Simulation summary

Formula; Space group; Case; Theory; Remark; Surface formation energy [J m-2]
hcp La; P63/mmc; (10-10) surface, 12.7 Å film; revPBE+D3(BJ); doubtful: it includes the strain energy of another functional's geometry; 1.1